Crystal	Symmetry	System	Functional	Remark	Calculated band gap [eV]	expt.
Zr2P2O	C2/m	-	r2SCAN meta-GGA	-	0.00	-
Ba4GeP	P4/mmm	+5.4% shear strain between [110] and [001]	OFR2	-	0.00	-
InGa3As2Sb2	Amm2	at 2 GPa	HSE06 hybrid DFT	-	0.36	-
Mg5Zn2O7	I4/mmm	at 10 GPa	HSE06 hybrid DFT	-	4.74	-
Ti3Pt3Ge2Si	I-4m2	-	rev-vdW-DF2	-	0.96	-
TaNb2CN2	Amm2	-	rMS-RPBEl	-	0.00	-
MgZnO2	R3m	-	HSE06 hybrid DFT	-	3.39	Mg0.5Zn0.5O (alloy): band gap = 4.5 eV (film)
LiTlHfF6	P312	-	RS-DDH	-	8.78	-
GaNbO4	C2/m	ε_biax = +0.75% in the (001) plane	DD-PBE0	-	5.73	-
Ag3Bi	Pmmn	-	LDA (VWN)	-	0.00	-
InB4N5	Imm2	-	HSE06 hybrid DFT	-	3.12	-
WPd3Cu2	P4/mmm	-	HSE06 hybrid DFT	-	0.00	-
WAl5	R-3c	-	HISS	-	0.00	-
Al2P2SeS5	Cm	-	HLE16	-	1.15	-
SrS3	P-42_1m	-	DFT (PBEsol)	-	1.39	-
YAgSSe	R-3m	-	HSE06 hybrid DFT	-	2.43	-
zinc-blende GaAs	F-43m	-	r2SCAN meta-GGA	-	0.96	band gap = 1.43 eV (bulk)
SrBaNI	P-6m2	-	r2SCAN meta-GGA	-	1.89	-
Sr2CoO2Cl2	I4/mmm	-	DFT-LDA	-	0.00	-
InAl2N3	P-3m1	+1.6% [11-20] uniaxial strain, lateral dimensions fixed	HSE12	-	4.04	-
In3Ga2P4As	Imm2	-	DD-r2SCANH	-	1.43	-
Ta8Al	I4/mmm	-	HSE06 hybrid DFT	-	0.00	-
ScKTe2	R3m	-	B1WC	-	1.85	-
Li2CdSiS3Te	Cm	-	HSE06 hybrid DFT	-	2.62	-
NbAsS	Immm	-	HISS	doubtful: it relaxed to a cell whose proportions differ from the given one's by over 8%	0.00	-
HfMoS4	Pm	-	HISS+SOC	doubtful	0.34	-
Pb3SnS4	Amm2	-	DD-RSH-CAM	-	1.24	-
ZnCd3S4	P6_3mc	-	r2SCAN meta-GGA	-	1.80	-
Sr2RhZn	Amm2	-	DFT (PBEsol)	-	0.00	-
Ag2LiRhH6	P-3m1	-	HSE12s	-	1.93	-
RbLiSnCl6	P312	ε_biax = +0.8% in the (0001) plane	DD-r2SCANH	-	6.72	-
Sb3AsO4F4	P1	-	HSE06+D3(BJ)	doubtful: it relaxed to a cell whose proportions differ from the given one's by over 8%	4.61	-